gaseous BCl3(py)⁻, doublet, anion of: trichloro(pyridine)boron
functional: ωB97X-D3(BJ)
largest ∠Cl–B–N: 112 deg